Computed values

Q: What does r²SCAN give for Ba4SnSiO8 (space group Pm)?
A: The average first-shell bond length around the O site is 1.799 Å.

Q: What does PBEsol give for K2TeO3 (space group Cc)?
A: The average first-shell bond length around the O site is 1.893 Å.